Computed values

ZnMgSe$_{2}$ (space group P$\bar{4}$m2), cobalt replacing zinc, ordered phase of the alloy | r2SCAN+rVV10 | net atomic charge of Co from Bader analysis, defect charge state +1: 0.92 e | net atomic charge of Co from Bader analysis, defect charge state 0: 0.86 e | net atomic charge of Co from Bader analysis, defect charge state -1: 0.54 e
unpassivated CoO(100) surface, top Co atom (originally bonded to 5 O) carrying 2 Cl and 2 CO (the surface has 2 H on its O atoms), periodic surface cell, 1.42 nm² in area | r2SCAN+rVV10 (remark: a state is an ion pair, not a neutral adsorbed molecule; a state may be metastable; another spin state is close in energy; its electronic state is in doubt) | net Bader charge on the Co atom: 0.93 e | total Bader charge of the ligands: -1.75 e | distance the Co atom is displaced outwards: 2.62 angstrom | residual coordination number of the Co atom to the surface: 0
Al$_{3}$InP$_{4}$ (space group P$\bar{4}$3m), cobalt replacing indium, ordered phase of the alloy | r2SCAN | net atomic charge of Co from Bader analysis, defect charge state +1: 0.46 e | net atomic charge of Co from Bader analysis, defect charge state -1: 0.63 e
ZrHfO$_{4}$ (space group P2$_{1}$), cobalt interstitial, ordered phase of the alloy | r2SCAN | net atomic charge of Co from Bader analysis, defect charge state +3: 1.35 e | net atomic charge of Co from Bader analysis, defect charge state +1: 0.81 e | net atomic charge of Co from Bader analysis, defect charge state 0: 0.47 e | net atomic charge of Co from Bader analysis, defect charge state -1: 0.12 e | net atomic charge of Co from Bader analysis, defect charge state -3: -0.39 e